Computed values

V2MnBr6 [C2/m, no. 12], two-dimensional structure, 1 layer by HSE06 (remark: not the ground state) → CBM depth below vacuum 2.89 eV
(001)-oriented BaPdIn surface [C2/m, no. 12], 17.1 Å film by PBEsol → density of electronic states g(E) within roughly 0.2 eV on either side of the Fermi level 0.657 states/eV per atom
TaRu6Al5 [Cmmm, no. 65], neutral V(Ru) (next to 7 Al, 6 Ru and 1 Ta), 36-atom cell by PBEsol → density of electronic states g(E) within roughly 0.4 eV on either side of the Fermi level 0.625 states/eV per atom
Cu3Sn2Bi [P63/mmc] by PBEsol → calculated band gap 0.00 eV
Pt5Zn2Al [Pbam, no. 55] by PET-OMat-S (machine-learned potential) → bulk modulus K 189 GPa
CrRh2, (010) slab, about 14 Å thick ({10-10} on the underlying hexagonal axes), with Ni for the outermost Rh by BLYP (remark: doubtful) → max. atomic spin moment ms 1.441 Bohr magnetons
Zn4SnPbTe8 [Amm2, no. 38] by PET-OMAD-S (machine-learned potential) → volume 30.8 Å3/atom
Sc9HfAl2 [P4/mmm, no. 123], neutral Sc(Al), 24-atom cell, from the pure elements by vdW-DF-C09 (remark: doubtful: it includes the strain energy of another functional's geometry) → formation enthalpy 1.42 eV
VPdNi4 [F-43m, no. 216], neutral N(i), 24-atom cell, from the pure elements by PET-OMat-S (machine-learned potential) → formation enthalpy 0.65 eV
(11-20)-oriented Sc2InSe surface [R-3m, no. 166], 3.6 Å film by mBEEF (remark: doubtful: it includes the strain energy of another functional's geometry) → surface energy γ 0.97 J m⁻²
Mg3Hf2 [R-3m] by r²SCAN → density of electronic states g(E) within roughly 0.4 eV on either side of the Fermi level 0.582 states/eV per atom
Y3Sc2AlPN5 [P1, no. 1], close pair by r²SCAN → lattice parameter a 6.582 Å, lattice parameter b 6.724 Å, c-axis length 7.896 Å, shortest P–P distance 2.614 Å